{"formula": "C5H5AgN2O4", "sg": "C2/c", "xc": "r2SCAN+rVV10", "electrons per atom (filled shells, N 2p)": 2.7, "band centre from the valence band top (filled shells, N 2p) [eV]": -7.79, "electrons per atom (filled shells, H 1s)": 0.7, "band centre from the valence band top (filled shells, H 1s) [eV]": -7.04}
{"formula": "C15H9NO3", "sg": "P21", "xc": "r2SCAN+rVV10", "electrons per atom (filled shells, C 2p)": 2.8, "band centre from the valence band top (filled shells, C 2p) [eV]": -4.33, "electrons per atom (filled shells, H 1s)": 0.7, "band centre from the valence band top (filled shells, H 1s) [eV]": -5.38, "electrons per atom (filled shells, O 2p)": 4.4, "band centre from the valence band top (filled shells, O 2p) [eV]": -3.32}